Calculated properties

HSE06 gives CsRbAu2Te2Se4 (C2) a calculated direct band gap of 2.022 eV.